r2SCAN run on Si: silicon with 1 Ge and 1 P added, and 3 Si removed, in charge state −2, structure 1665ce finished: energy from the start = -0.34 eV
r2SCAN run on HfO2: polar orthorhombic HfO2 with 1 O, 1 Si, 1 Y and 1 H added, and 2 Hf removed, in charge state −2, structure c130b4 finished: energy from the start = -0.55 eV
r2SCAN run on SiO2: α-quartz with 1 N and 1 O added, structure 7f287e finished: energy from the start = -0.92 eV
PBEsol run on InP: the InP(110) surface with 2 O, 1 Si and 2 H added, structure e96312 finished: energy from the start = -0.18 eV
PBEsol run on Cu: the Cu(100) surface with 2 Cu and 1 Si added, structure 0d7b65 finished: energy from the start = -0.32 eV
PBEsol run on GaN: the GaN(10−10) surface with 1 Mg and 1 O added, structure 788b47 finished: energy from the start = -0.27 eV
r2SCAN run on Al2O3: α-Al2O3 with 1 O and 4 H added, in charge state +2, structure 4843d8 finished: energy from the start = -2.55 eV
PBEsol run on WS2: monolayer WS2 with 3 W removed, structure ae8059 finished: energy from the start = 1.15 eV
r2SCAN run on SiC: 4H-SiC with 2 Cl and 1 H added, in charge state +2, structure 57a040 finished: energy from the start = -2.13 eV
r2SCAN run on GaAs: GaAs with 1 B and 2 H added, and 1 Ga removed, in charge state −2, structure 2fd224 finished: energy from the start = -1.65 eV
r2SCAN run on Ru: the Ru(0001) surface with 1 O, 2 Ru and 1 H added, structure 190529 finished: energy from the start = -1.02 eV
PBEsol run on In2O3: In2O3 with 1 N and 2 H added, in charge state −1, structure 642b15 finished: energy from the start = -3.08 eV